Calculated properties

Q: What does one-shot HSE06 on r²SCAN+rVV10 orbitals and geometries give for an unsupported 6-cation-layer (010) slab cleaved from ferroelectric o-HfO2 (Pca21) (polar axis c, in-plane lattice relaxed, with areas as cut, bare) (remark: not checked against measurements; the k-mesh can miss a band edge)?
A: The ionisation energy (mean of both faces) is 8.23 eV, the electron affinity (mean of both faces) is 2.76 eV and the calculated band gap (counting any surface states) is 5.48 eV.

Task: estimate the r²SCAN-D4/SMD//B3LYP-D4 result for the aqueous cleavage of the Si-O bond of Si(OH)3-OSO2OH (a cluster model of SiO2 in sulfuric acid) by water (helped by H3PO4) (3 further explicit waters, etchant at 1 mol/L, associative path) (remark: this method missed its lab check; the change with temperature is unreliable).
Answer: log10 of the Eyring rate per bond in s⁻¹ (80 °C, 1 mol/L of etchant) 6.5 and log10 of the Eyring rate per bond in s⁻¹ (160 °C, 1 mol/L of etchant) 7.6

Task: estimate the LDA + Kubo-Greenwood on PBEsol geometries result for aluminum atoms randomly occupying titanium lattice sites in Al3Ti (titanium trialuminide) in I4/mmm (D022 structure, 3.1 per 100 lattice sites, or 12% of the Ti sites, atoms at rest, averaged over directions) (remark: not checked against measurements).
Answer: residual resistivity 82.8 μΩ cm and residual resistivity per defect concentration 26 μΩ cm per % of sites

Task: estimate the r²SCAN+rVV10 result for HfO2:Y (Pca2₁, 12.5% cation-site substitution, 3.12% of O sites vacant for charge balance) ((111) film at 0% biaxial strain, one quasi-random Hf28Y4O62 cell, single domain, axis 1 the long one and 3 along the polarization as counted from fluorite) (remark: not checked against measurements).
Answer: piezoelectric constant e33 -0.64 C/m², piezoelectric constant e31 -0.07 C/m², piezoelectric constant e32 -0.99 C/m², piezoelectric constant e15 0.25 C/m² and piezoelectric constant e24 0.67 C/m²

Q: What does PBE0-D3(BJ)//ωB97X-D3(BJ) give for the gas-phase dissociative electron attachment e⁻ + SiHMe → SiMe + H⁻ (remark: not checked against measurements)?
A: The thermochemical threshold energy at 0 K is 2.47 eV.

Task: estimate the RPBE//r²SCAN+rVV10 result for the etch step (*N)3Si(NH2) + HF(g) → (*N)2SiF(NH2) + *NH (HF breaking the Si-N back bond, with a neighbouring group of the surface as the proton's relay) on (10-10) surface of β-Si3N4 terminated by NH2 (4.5 nm⁻²) and NH (4.5 nm⁻²) (1.32 nm² cell) (remark: r2SCAN+rVV10 missed its lab check on barriers).
Answer: activation barrier (from the adsorbed state) 1.85 eV, transition-state energy (relative to the separated reactants) 1.34 eV and reverse barrier 1.41 eV

Q: What does r²SCAN+rVV10 give for polar orthorhombic (Pca21) ZrO2 with Ba on 3.12% of the cation sites and compensating vacancies on 1.56% of the O sites ((111) film at +1% biaxial strain, one quasi-random Zr31BaO63 cell, uniform polarization reversal with the polar and spacer layers swapping roles) (remark: this method missed its lab check; real films switch at far lower fields)?
A: The intrinsic coercive field from the path's steepest slope (forward) is 8.7 MV/cm and the intrinsic coercive field from the path's steepest slope (backward) is 7.8 MV/cm.

Q: What does r²SCAN+rVV10 give for a slab model of the antipolar orthorhombic Pbca ZrO2 (001) surface (free-standing, 2 cation layers) (indexed on a 10.1 × 5.3 × 5.1 Å cell, bare) (remark: this method missed its lab check; the film left that phase as it relaxed, and what it became depends on the search)?
A: The change from the bulk in the spacing between cation layers 1 and 2 (counted from the surface, mean of both faces) is 8.4 %.